a F adatom on Rh(111) was studied in RPBE (remark: the same calculation in r2SCAN+rVV10 missed its lab check on barriers), where its hopping barrier along the easiest diffusion direction equals 0.065 eV.
Within one-shot HSE06 on r²SCAN+rVV10 orbitals and geometries, a free-standing α-PbO2-type (Pbcn) TiO2(100) slab with 6 cation layers (indexed on a 4.5 × 5.5 × 4.9 Å cell, with 3 H2O taken up on each face per 27 Å² cell) (remark: not checked against measurements; some molecules are loosely bound and turn easily; sensitive to the arrangement of H; one-shot gaps come out too wide in this compound; the k-mesh can miss a band edge) is found to have an electron affinity measured from the bulk EC to the mean of the two surface vacuum levels of 3.40 eV.
Within r2SCAN meta-GGA, an O atom (bonded to 3 In and 1 Zn at 2.01 to 2.36 Å) in amorphous In-Ga-Zn oxide (In:Ga:Zn = 5:1:3) (defect-free, quenched sample 6) (remark: such values missed their lab check; a learned potential made the glass) is found to have a ¹⁷O quadrupolar coupling constant C_Q of -2.90 MHz and an asymmetry parameter of the nuclear quadrupole interaction of 0.51.
Within r2SCAN meta-GGA, substitutional W on the Ti site in tetragonal strontium titanium oxide (net spin 0 μB at charge +2 and 1 μB at charge +1) (remark: one charge would lose its carrier to a band; depends on the cell's size; may include a distortion of the host itself; such energies were too low in their lab check) is found to have a Franck-Condon photoionization energy for electron release from charge +1 of 0.26 eV and an Eem^vert (h⁺ capture, initial q = +1) of 2.04 eV.
Within LAK on r²SCAN geometries, an H atom (of a hydroxyl; nearest O at 1.022 and 1.52 Å; its O has Ga at 1.91 Å (which has 5 O), In at 2.22 Å (5 O), Ga at 2.30 Å (5 O)) at interstitial H (charge +1; as a hydroxyl; nearest metals Ga at 2.3 Å, In at 2.5 Å, In at 2.5 Å, Ga at 2.6 Å and Ga at 2.8 Å) in amorphous In-Ga-Zn oxide (In:Ga:Zn = 1:4:1) (remark: such values missed their lab check, which had only other elements; a learned potential made the glass) is found to have a C_Q (e²qQ/h) of ²H of 0.138 MHz and an asymmetry parameter of the nuclear quadrupole interaction of 0.14.
Mg replacing Ti at the (131) twin boundary of C54-type TiSi2 (2.74 solute atoms per nm², with a the shortest axis and c the longest) was studied in r2SCAN meta-GGA, where its minimum Mg–Si separation equals 2.54 angstrom, its minimum Mg–Ti separation equals 3.06 angstrom, its Bader partial charge on the Mg solute equals 1.62 e and its change in grain boundary normal expansion with respect to the clean boundary equals 0.09 angstrom.
Within r²SCAN+rVV10, the band of the symmetric C-H stretch of CH2 bonded to two C (one mode per cell) at the reacting site after the step O-H* + Ru(EtCp)(dmpd) → O-Ru(EtCp)* + Hdmpd (dmpd = 2,4-dimethylpentadienyl) on hydroxylated monoclinic HfO2(-111), with 2.3 terminal OH and 2.3 bridging OH per nm² (1.3 nm² cell) (remark: the product may have lower forms) is found to have a mean bond distance of the stretching bonds of 1.098 angstrom and a Cartesian force constant of the bonded pair projected onto the bond axis of 28.4 eV/Å².
Within HSE06 hybrid DFT, Ga on Zr's site next to Ti on Zr's site in monoclinic ZrO2 in P21/c (charge 0, spin 1/2, about C1 symmetry, nucleus: Zr with 7 O at 2.05 to 2.23 Å, 2.15 Å from the atom with the most spin) (remark: hardly checked against measurements for such a metal; a lower, rearranged state exists; the isotropic part is numerically unsure by about 3 MHz; the isotropic part lacks core polarization) is found to have an isotropic ⁹¹Zr HFCC of 11.8 MHz.
the reaction SiH2I2* → SiHI2* + H* on Ni-terminated δ-Ni2Si(100) (axes b < a < c) precovered with 22.9 Ni per nm² (1.05 nm² cell) was studied in rev-vdW-DF2 (remark: not checked against measurements; it may split as it lands; an adsorbed state may be short-lived), where its ΔE of reaction with adsorbates at infinite separation equals -1.75 eV.
Si diffusion via vacancies in AuAl2 (purple gold) in Fm-3m (on Al's site, paired with a vacancy of Al) was studied in r2SCAN meta-GGA (remark: not checked against measurements; activation energies built on it missed their lab check), where its 3D migration barrier equals 1.34 eV and its highest saddle-point energy for solute jumps, relative to the most stable solute–vacancy pair equals 1.34 eV.
SiCl(CH3)(NH2)2 + NH3 → SiCl(NH2)3 + CH4 (gas-phase protonolysis) was studied in transition-state theory with Eckart tunneling on CCSD(T)//ωB97X-D3(BJ) (remark: the same calculation in ωB97M-V missed its lab check on rates), where its log10 of the bimolecular rate constant in cm³/(molecule·s) at 100 °C (high-pressure limit) equals -37.4, its log10 of the bimolecular rate constant in cm³/(molecule·s) at 200 °C (high-pressure limit) equals -32.8, its log10 of the bimolecular rate constant in cm³/(molecule·s) at 300 °C (high-pressure limit) equals -29.7 and its log10 of the bimolecular rate constant in cm³/(molecule·s) at 400 °C (high-pressure limit) equals -27.4.
the step NH3* + F* → NH2* + HF* on Ni2Al3(10-11) with Al termination was studied in RPBE//rev-vdW-DF2 (remark: a lower minimum lies just before the saddle), where its activation energy relative to the separately adsorbed reactants equals 1.52 eV.